DFT results

formula & symmetry & case & functional & result \\
\hline
trigonal NbMo3Se7Te & P3m1 & +2% biaxial strain in the (0001) plane & r2SCAN+D3(BJ) & energy relative to the unstrained structure 10.55 meV atom⁻¹; mean in-plane normal stress in the tension-positive convention 3.967 GPa \\
triclinic C7H3ClN2O2 & P-1 & +2.25% biaxial strain in the (001) plane & rVV10 & energy relative to the unstrained structure 0.650 meV atom⁻¹; mean in-plane normal stress in the tension-positive convention 0.359 GPa \\
Mn3CuAl4 & Pmmm & +2.4% biaxial strain in the (001) plane, other dimensions held & BLYP & magnetic moment per atom 0.75 μB per atom \\
trigonal La2Au6Al & P-3m1 & +0.8% uniaxial strain along [0001] & HSE & density of states within about 0.2 eV of the Fermi energy 0.365 states/eV per atom; energy relative to the unstrained structure 0.304 meV atom⁻¹; uniaxial stress (tension positive) 0.506 GPa \\
BiNi8CuSn2 & P3m1 & - & r²SCAN & average volume per atom 13.1 Å3/atom \\
tetragonal La3RhS2 & I4/mmm & - & PET-OMat-S (machine-learned potential) & elastic modulus C44 23.10 GPa; ν (Hill average) 0.320; longitudinal wave speed c_L in a polycrystal 4.267 km s⁻¹; v_t (polycrystal) 2.196 km s⁻¹; Debye temperature derived from elastic moduli 247.4 K \\
C6H8N2O2 & P21/c & - & r2SCAN+D3(BJ) & lowest Γ-point phonon frequency excluding acoustic modes (imaginary reported as negative) 48.69 1/cm \\
tetragonal MoNi9As2 & P4/mmm & +2.4% biaxial strain in the (110) plane & GGA-PBEsol & density of states within about 0.4 eV of the Fermi energy 1.042 states/eV per atom; energy relative to the unstrained structure 12.76 meV atom⁻¹; mean in-plane normal stress in the tension-positive convention 7.663 GPa \\
B3N2P & Fmm2 & at 3 GPa & PBE0 & absorption edge at α = 10 μm⁻¹ 3.908 eV; 589 nm reflectivity 18.33 %; optical constant n at 589 nm 2.497; optical extinction coefficient at a wavelength of 589 nm 0.001; optical constant n at 193 nm 1.857; optical extinction coefficient at a wavelength of 193 nm 0.853 \\
ZnNi5 & P-62m & on the lattice of MgNi5 & MS-PBEl & magnetic moment per atom 0.44 μB per atom \\
Sr4GeSeBr2 & P2/m & - & HSE & absorption edge at α = 10 μm⁻¹ 1.600 eV; 589 nm reflectivity 22.87 %; optical constant n at 589 nm 2.593; optical extinction coefficient at a wavelength of 589 nm 0.734; optical constant n at 193 nm 1.822; optical extinction coefficient at a wavelength of 193 nm 0.932 \\
monoclinic CdPO2F & P2_1/m & - & r2SCAN+D3(BJ) & calculated band gap 2.11 eV \\